Task: estimate the ωB97M-V//ωB97X-D3(BJ) result for the encounter complex of NbI5 and HN(CH3)2 in the gas-phase protolysis yielding Nb(N(CH3)2)I4 and HI (in the singlet electronic state) (remark: not checked against measurements).
Answer: enthalpy change from the free reactants at 298 K -104.0 kJ mol⁻¹

Q: What does r²SCAN+rVV10 give for a free-standing (-111) slab of monoclinic (P21/c) ZrO2 with 6 cation layers (no adsorbates, 1 Zr → Nb and 1 O → N per 44 Å² cell, dopants at the outermost cation layer) (remark: not checked against measurements)?
A: The shortest interatomic distance between Nb and N is 1.89 angstrom and the average bond vector change in regions remote from the dopants is 0.01 angstrom.

Task: estimate the r²SCAN on HSE06 geometries result for an As-on-Ga substitution in β-Ga2O3 (charge +1, spin 1/2, on the Ga site with 4 O at a mean 1.84 Å, about Cs symmetry, nucleus: Ga with 4 O at 1.83 to 1.86 Å, 5.89 Å from the atom with the most spin) (remark: this charge is never the stable one).
Answer: ⁶⁹Ga quadrupole coupling constant 14.0 MHz and Voronoi atomic spin population ρ 0.003 electrons

Q: What does RPBE//rev-vdW-DF2 give for the reaction Ru(hfac)2(CO)2(g) + 11 Zn(C2H5)2(g) → Ru(s) + 11 Zn(g) + 25 C2H4(g) + 6 CO(g) + 12 HF(g) (hfac: hexafluoroacetylacetonate) (remark: this method missed its lab check, putting depositions too far uphill)?
A: The reaction energy (electronic) is 16.76 eV, the free energy of reaction, ΔGr, at 200 °C and a partial pressure of 1 bar for each gas is -13.24 eV, the free energy of reaction, ΔGr, at 300 °C and a partial pressure of 1 bar for each gas is -19.02 eV and the free energy of reaction, ΔGr, at 400 °C and a partial pressure of 1 bar for each gas is -24.75 eV.

Task: estimate the optB88-vdW//rev-vdW-DF2 result for the reaction MoOBr* → MoBr* + O* on Si-terminated Mo3Si(110) precovered with 8.9 O per nm² (periodic surface cell of 1.35 square nanometres) (remark: the same calculation in rev-vdW-DF2 missed its lab check on clean surfaces' barriers; the surface itself rearranges; the layer rearranges into a lower form than its reference; the layer has a lower arrangement that the search missed; the layer rearranges into a higher form than its reference, and a lower one may exist).
Answer: reverse activation barrier from the separately adsorbed products 1.05 eV

Task: estimate the HSE06 on r²SCAN geometries result for an O atom (neighbours In at 2.13 Å (which has 4 O), In at 2.21 Å (5 O), In at 2.38 Å (6 O), In at 2.40 Å (5 O); 2.5 Å from the defect) at an O vacancy (charge +2; the missing O was bonded to 4 In; nearest metals In at 2.3 Å, In at 2.5 Å, In at 2.5 Å, In at 3.1 Å and In at 3.6 Å) in amorphous mixed oxide of indium, gallium and zinc in the atomic proportions 10:1:1 (remark: such values missed their lab check; a learned potential made the glass; the sign means little, as η is near 1).
Answer: ¹⁷O C_Q -1.48 MHz and quadrupolar asymmetry parameter ηQ 0.96

Task: estimate the r²SCAN molecular dynamics result for the recoil ejection of O from the surface of fluorinated bixbyite In2O3(111), with 10.1 F per nm² (individual trajectory of oxygen recoiling perpendicularly outward from 1.27 Å below the slab's highest atom, initial kinetic energy 7.199 eV, 3 O–In bonds to the surface, 0 K, 1.78 nm² cell).
Answer: force on O at 5.89 fs (positive back toward the surface) 3.33 eV/Å, force on O at 12.62 fs (positive back toward the surface) 4.88 eV/Å, force on O at 19.97 fs (positive back toward the surface) 3.49 eV/Å, force on O at 32.21 fs (positive back toward the surface) 1.31 eV/Å, force on O at 47.99 fs (positive back toward the surface) 0.72 eV/Å and force on O at 68.99 fs (positive back toward the surface) 0.34 eV/Å

Q: What does HSE give for Ge on Si's site next to P on Si's site in β-Si3N4 (P63/m) (net spin 0 μB at charge +1 and 1 μB at charge 0) (remark: one charge is never the lowest (negative U); such barriers missed their lab check, and real ones can be far lower)?
A: The Marcus electron-capture barrier, q = +1 is 0.00 eV, the classical h⁺ capture barrier (CCD curve crossing, q_initial = 0) is 1.91 eV and the hole capture barrier from Marcus theory (initial charge state 0) is 2.11 eV.

Q: What does r²SCAN ΔSCF give for As on C's site next to Be on C's site in C (Fd-3m) (charge +1, atom: C with 3 C at 1.52 to 1.54 Å and 1 As at 1.84 Å, 1.8 Å from the defect) (remark: such values missed their lab check; one k-point can split like atoms by about 0.3 eV)?
A: The C 1s binding energy shift with respect to the pristine bulk is 0.27 eV, the initial-state contribution to the C 1s core-level shift relative to the perfect crystal is 0.51 eV and the ΔEB(C 1s) due to final-state effects (vs. the pristine host) is -0.24 eV.

Q: What does rev-vdW-DF2 give for the band of the torsion of OH bonded to Si (one mode per cell) at the reacting site after the step O-H* + Hf(OEt)4 → O-Hf(OEt)3* + EtOH on α-cristobalite SiO2(101) with 4.9 single silanols per nm² (1.6 nm² cell) (remark: such values missed their lab check in r2SCAN+rVV10; the product may have lower forms)?
A: The harmonic vibrational wavenumber ν̃ is 857 cm-1.

Task: estimate the GGA-PBEsol result for the band of the antisymmetric N-H stretch of hydrogen-bonded NH2 bonded to Al (one mode per cell) at the reacting site before the step N-H* + N-Hf(NH2)3* → (N)2Hf(NH2)2* + NH3 (earlier: HfCl4 binds at N-H and loses Cl as HCl, then NH3 replaces the grafted group's Cl with NH2, releasing HCl (three times)) on NH2/H-terminated AlN(10-10) (one NH2 on each surface Al, one H on each surface N) (slab model with a cell area of 0.9 nm²) (remark: another conformer than in r2SCAN+rVV10).
Answer: bond length averaged over the stretching bonds 1.026 angstrom

Q: What does r²SCAN give for an ordered alloy with Sb on 1 of 16 Mo sites in Mo (Im-3m) (neutral Mo15Sb supercell, space group Pm-3m, uniaxial tension along [100], transverse stresses relaxed)?
A: The lateral strain normal to both the tensile axis and [010] at 13.7% elongation is -4.1 %, the lateral strain normal to both the tensile axis and [010] at 15% elongation is -4.6 % and the lateral strain normal to both the tensile axis and [010] at 17.5% elongation is -5.6 %.

Task: estimate the binary-encounter-Bethe (BEB) theory on G0W0 levels//ωB97X-D3(BJ) result for gaseous TiF(OH)2 (name: fluorodihydroxotitanium) (remark: not checked against measurements).
Answer: total electron ionization (EI) cross-section maximum 9.05 Å² and electron energy at the peak of the ionisation cross section 96 eV

Task: estimate the HSE06 ΔSCF on r²SCAN+rVV10 geometries result for a Cl atom (in ClHInO; bonded to In; accepting an H bond from O) of the adsorbed product of the step O-InCl2* + H2O → O-InCl(OH)* + HCl (earlier: InCl3 monomer binds at O-H and loses Cl as HCl) on OH-terminated amorphous InGaZnO4 (6.9 OH nm⁻²) (coverage 0.86 × 10¹⁴ cm⁻²) (remark: not checked against measurements; one small patch, and a learned potential made the glass; the surface is metastable, as it has a lower form; the product may have lower forms).
Answer: chemical shift ΔEb of the chlorine 2p3/2 binding energy relative to chlorine bonded to indium in InCl3 vapour -2.36 eV

Q: What does rev-vdW-DF2 give for AlHI(ads) → AlH(ads) + I(ads) on Al-terminated D023-ZrAl3(110)?
A: The Al–I distance in the transition state, breaking bond is 2.97 angstrom, the abs(ν_imag) at the TS, rigid slab is 17 cm-1, the net adsorbate charge at the transition state from Bader analysis is -0.64 e and the zero-point energy correction to the forward activation energy is -0.03 eV.

Q: What does optB88-vdW//rev-vdW-DF2 give for the reaction CH3OH* → CH2OH* + H* on Ir(211) precovered with 1.6 acac per nm² (1.82 nm² cell, acac: acetylacetonate) (remark: not checked against measurements; the layer has a lower arrangement that the search missed; the search may have missed a lower arrangement of the layer)?
A: The ΔE of reaction with adsorbates at infinite separation is -0.45 eV.

Q: What does HSE06 (partly with r²SCAN force constants) + T-matrix and Boltzmann transport give for a Ga-on-C substitution in 4H-SiC (P63mc) (4H polytype, C(h) site, neutral charge state, 1 unpaired electron, defect concentration 1×10²⁰ cm⁻³) (remark: the same calculation in r2SCAN missed its lab check; leaves out scattering by the defect's spin or reorientation; rough, as its electronic state depends on the k-points)?
A: The mean inverse phonon lifetime at 2 THz from the defect mass difference alone is 0.34 ns⁻¹, the mean inverse phonon lifetime at 3 THz from the defect mass difference alone is 2.1 ns⁻¹, the mean inverse phonon lifetime at 4 THz from the defect mass difference alone is 9.7 ns⁻¹, the mean inverse phonon lifetime at 6 THz from the defect mass difference alone is 150 ns⁻¹, the mean inverse phonon lifetime at 8 THz from the defect mass difference alone is 120 ns⁻¹ and the mean inverse phonon lifetime at 12 THz from the defect mass difference alone is 59 ns⁻¹.

Q: What does r²SCAN+rVV10 give for the etch reaction LaF3(s) + 3 H2O(g) → La(OH)3(g) + 3 HF(g) of solid LaF3 (P-3c1)?
A: The overall reaction energy per removed atom is 6.77 eV.

Task: estimate the LAK on r²SCAN geometries result for an O atom (bonded to 1 In and 2 Ga; 2.99 Å from the defect) at an O vacancy holding one H (charge +1; as H on metal; the missing O was bonded to 1 In and 2 Ga; nearest metals Ga at 1.8 Å, In at 2.3 Å, Ga at 3.0 Å, Ga at 3.6 Å and Ga at 3.7 Å) in amorphous In-Ga oxide (In:Ga = 1:5) (remark: such values missed their lab check; a learned potential made the glass; includes a lasting rearrangement of the glass).
Answer: ¹⁷O C_Q 4.72 MHz

Task: estimate the DD-r²SCAN result for Ga on As's site in zinc-blende GaAs (F-43m) (in its lowest form at each charge) (remark: the spin is unsure).
Answer: relaxation volume in charge state 0 7.1 Å3, rate of change of formation energy with (001) in-plane biaxial tensile strain at charge 0 -38 meV/%, strain sensitivity of the defect formation energy under [110] uniaxial tensile stress, signed minimum over orientations (q = 0) -50 meV/% and dE_f/dε for uniaxial stress ∥ [110] (ε > 0 in tension, q = 0, max. over orientations) 13 meV/%

Task: estimate the ωB97M-V/SMD//B3LYP-D4 result for the aqueous cleavage of the Si-O bond of Si-OH at a bridgehead of the cage Si(OSiH2O)3SiH (a cluster model of SiO2) by water (helped by H3PO4) (3 further explicit waters, etchant at 1 mol/L, associative path) (remark: this method missed its lab check; the change with temperature is unreliable).
Answer: Gibbs free energy of activation ΔG‡ at 80 °C for the greatest climb from the reactants or any previously reached minimum 92.3 kJ mol⁻¹, log10(k_Eyring/s⁻¹) per bond at 80 °C with 1 mol/L etchant -0.8, Gibbs free energy of activation ΔG‡ at 160 °C for the greatest climb from the reactants or any previously reached minimum 111.1 kJ mol⁻¹ and log10(k_Eyring/s⁻¹) per bond at 160 °C with 1 mol/L etchant -0.4

Task: estimate the r²SCAN result for Zn_i point defect near the interface of a-Al2O3 on a-InGaZn4O7 (1.9 Å into the amorphous InGaZn4O7 from interface 1, bonded to 4 O at charge +2) (remark: one site in one model; shallow levels aren't counted; includes a wider rearrangement of the stack; the defect moves or rebonds away from this site).
Answer: thermodynamically stable charge state for all Fermi levels in the gap of amorphous InGaZn4O7 2 e

Q: What does GGA-PBEsol give for Al_W at the (114)[1-10] symmetric tilt grain boundary in C11b WSi2 (area per solute atom of 0.82 nm²) (remark: not checked against measurements)?
A: The lowest segregation energy, referenced to a substitutional site in bulk WSi2 (negative values favour segregation) is -1.70 eV.

Task: estimate the ωB97M-V/SMD//B3LYP-D4 result for the first transition state in the aqueous cleavage of the Si-Si bond of Si(OH)F-Si on an edge of a ten-atom cage cut from silicon and capped with H, as on a (100) face (a cluster model of silicon) by F⁻ with NH4⁺ (3 further explicit waters, etchant at 1 mol/L, its parts already together, associative path; at this point: Si-F forms).
Answer: Si–Si(leaving group) Wiberg bond index 0.90, IAO charge on the central Si atom 1.18 e, intrinsic atomic orbital (IAO) charge of the departing silicon -0.03 e and Wiberg index for the partially formed Si-F bond 0.19

Q: What does DFT-LDA give for layered hexagonal GaN alloyed with Ca and Nb (8.33% and 4.17% of the cation sublattice, respectively), flat layers imposed (0 GPa, Ga42Ca4Nb2N48 quasirandom supercell, single configuration) (remark: not checked against measurements)?
A: The lattice parameter a is 3.351 angstrom and the unit-cell parameter c is 4.633 angstrom.

Task: estimate the ωB97M-V//ωB97X-D3(BJ) result for the gas-phase dissociation Ti(GeH3)(NMe2)3⁻ → Ti(NMe2)3 + GeH3⁻ (remark: not checked against measurements).
Answer: fragmentation energy at 0 K 1.75 eV

Task: estimate the PBEsol at r²SCAN's lattice result for N on O's site next to a vacancy of O in HfSiO4 (I41/amd) (charge +3, C1 symmetry).
Answer: bond length r(N–O) in the defect centre 1.537 angstrom

Task: estimate the LAK with a full core hole on r²SCAN geometries result for an O atom (neighbours Ga at 1.82 Å (which has 4 O), Ga at 1.91 Å (5 O), In at 2.17 Å (6 O)) in amorphous In-Ga-Zn oxide (In:Ga:Zn = 2:3:1) (defect-free, quenched sample 6, 1 eV broadening, energy scale calibrated to ZnO's measured peak) (remark: such values missed their lab check; a learned potential made the glass).
Answer: O K-edge XANES onset energy at σ = 0.25 Mb 532.57 eV, center of mass of the O K-edge XAS spectrum between 528 and 548 eV 538.95 eV, X-ray absorption peak energy Ep (O K edge, 1st of 2 peaks) 534.0 eV and O K-edge NEXAFS peak energy (2nd peak out of 2) 539.2 eV

Task: estimate the RPBE//rev-vdW-DF2 result for CH3CH(CH3)NCHCH* dissociation to CH3CH(CH2)NCHCH* and H* on NiSi(010) with mixed Ni/Si termination (indexed with b < a < c).
Answer: forward barrier Ea,fwd, referenced to the adsorbed reactant 1.23 eV

Task: estimate the ωB97M-V/SMD//B3LYP-D4 result for the aqueous cleavage of the Si-N bond of Si(OPO(OH)2)(OH)2-NHSiH3 (a cluster model of nitride in phosphoric acid) by H2PO4⁻ (3 additional explicit water molecules, 1 M etchant, associative mechanism) (remark: this method missed its lab check).
Answer: G_rel of the reactant complex (RC) at 25 °C, with the infinitely separated reactants set to zero -36.8 kJ mol⁻¹, Gibbs free energy of the first transition state (Si-O bond formation) relative to the separated reactants at 25 °C -2.3 kJ mol⁻¹, ΔG(INT) vs. separated reactants (adduct, 25 °C) -38.8 kJ mol⁻¹, Gibbs free energy of TS2 (Si–N bond cleavage) relative to the separated reactants at 25 °C -29.0 kJ mol⁻¹ and ΔGPC relative to isolated reactants (T = 25 °C) -70.8 kJ mol⁻¹

Q: What does RPBE//rev-vdW-DF2 give for Rh(CH2CHCH2)(CO)2* scission to Rh(CH2CHCH)(CO)2* + H* on Si-terminated RhSi (011) (MnP structure type, axis convention b < a < c) precovered by 20.2 Rh nm⁻² (periodic surface cell of 1.58 square nanometres) (remark: the barrier may be too high, as the path starts above the reactants' lowest state)?
A: The Ea,app (from the gas-phase reactant) is -1.66 eV.

Task: estimate the harmonic transition-state theory on RPBE//rev-vdW-DF2 result for the reaction Co(Me-amd)2* → Co(Me-amd)* + Me-amd* on Co/Si-terminated CoSi(100) precovered with 6.4 Cl per nm² (1.56 nm² cell, Me-amd: N,N'-dimethylacetamidinate) (remark: the barrier may be far too high, as the path may not begin at the reactant's lowest pose; no saddle, and the path may rise further; may be too fast, as any rise to the separated fragments isn't counted; DFT didn't follow the whole path).
Answer: log10 of the probability of reaction per impinging gas molecule at 300 °C, provided the layer does not block it -32.3